First-principles data

Crystal; Case; Method; Remark; Intrinsic E_c from the steepest slope of the path (forward) [MV/cm]; Intrinsic coercive field from the maximum slope of the switching path, backward [MV/cm]
polar orthorhombic (Pca21) HfO2 with La on 6.25% of the cation sites and Nb on 6.25% of the cation sites; (001) film at -2% biaxial strain, one quasi-random Hf28La2Nb2O64 cell, uniform polarization reversal with oxygen crossing the cation planes, through Pbcm; r2SCAN+rVV10; "this method missed its lab check; real films switch at far lower fields"; 17.1; 15.3
polar orthorhombic ZrO2 (space group 29) with cation-site Al at 12.5% and compensating O vacancies on 3.12% of the O sublattice; (111) film, +2% biaxial strain, Zr28Al4O62 SQS cell, homogeneous polarization switching via Pbcm with O crossing the cation planes; LDA; "the same calculation in r2SCAN+rVV10 missed its lab check; the polar phase is strongly distorted; real films switch at far lower fields"; 18.6; 11.7
polar orthorhombic (Pca21) HfO2 with Ca on 6.25% of the cation sites and Ta on 12.5% of the cation sites; stress-free, one quasi-random Hf26Ta4Ca2O64 cell, uniform polarization reversal with oxygen crossing the cation planes, through Pbcm; PBEsol; "the same calculation in r2SCAN+rVV10 missed its lab check; real films switch at far lower fields"; 19.3; 22.6
wurtzite AlN co-doped with Ga (8.33% of cation sites) and Y (8.33% of cation sites); zero stress, single Al40Ga4Y4N48 SQS, homogeneous polarization switching via the nonpolar h-BN-like phase; PBEsol; "the same calculation in r2SCAN+rVV10 missed its lab check; real films switch at far lower fields"; 26.5; 26.7
polar orthorhombic (Pca21) HfO2 with Y on 6.25% of the cation sites and compensating vacancies on 1.56% of the O sites; (111) film at -2% biaxial strain, one quasi-random Hf30Y2O63 cell, uniform polarization reversal with oxygen crossing the cation planes, through Pbcm; r2SCAN; "the same calculation in r2SCAN+rVV10 missed its lab check; real films switch at far lower fields"; 17.8; 17.5
Pca2₁ HfO2 with Al on 6.25% and Nb on 6.25% of the cation sites; (001) film, -2% biaxial strain, Hf28Al2Nb2O64 SQS cell, homogeneous polarization switching via Pbcm with O crossing the cation planes; PBEsol; "the same calculation in r2SCAN+rVV10 missed its lab check; real films switch at far lower fields"; 16.5; 14.1
polar orthorhombic HfO2 (space group 29) with cation-site Tm at 6.25% and compensating O vacancies on 1.56% of the O sublattice; stress-free, one Hf30Tm2O63 SQS, homogeneous ferroelectric reversal along the tetragonal-mediated path; PBEsol; "the same calculation in r2SCAN+rVV10 missed its lab check; the tetragonal structure is distorted; real films switch at far lower fields"; 15.9; 12.5
wurtzite GaN co-doped with Li (16.7% of cation sites) and Ta (16.7% of cation sites); zero stress, single Ga32Li8Ta8N48 SQS, homogeneous polarization switching via the nonpolar h-BN-like phase; r2SCAN+rVV10; "this method missed its lab check; real films switch at far lower fields"; 16.0; 18.1
polar orthorhombic ZrO2 (space group 29) with cation-site Sc at 12.5% and compensating O vacancies on 3.12% of the O sublattice; (001) film, +2% biaxial strain, Zr28Sc4O62 SQS cell, homogeneous polarization switching via Pbcm with O crossing the cation planes; PBEsol; "the same calculation in r2SCAN+rVV10 missed its lab check; the polar phase is strongly distorted; real films switch at far lower fields"; 16.8; 17.1
wurtzite AlN co-doped with Ca (8.33% of cation sites) and Hf (8.33% of cation sites); (0001) epitaxial film, biaxial strain of -3%, alloy modelled by one Al40Ca4Hf4N48 SQS, spatially uniform P reversal passing through hexagonal BN-like layers; r2SCAN+rVV10; "this method missed its lab check; real films switch at far lower fields"; 49.2; 46.1
Pca2₁ ZrO2 with Y on 9.38% and V on 9.38% of the cation sites; 0 GPa, one Zr26Y3V3O64 quasirandom supercell, spatially uniform +P to −P switching, cross-plane oxygen motion through Pbcm; LDA; "the same calculation in r2SCAN+rVV10 missed its lab check; the polar phase is strongly distorted; real films switch at far lower fields"; 10.2; 7.9
Pca2₁ ZrO2 with Si on 3.12% and Sn on 3.12% of the cation sites; stress-free, one SQS (Zr30SiSnO64), homogeneous switching, polar layers become spacers and spacers become polar; LDA; "the same calculation in r2SCAN+rVV10 missed its lab check; real films switch at far lower fields"; 7.3; 8.5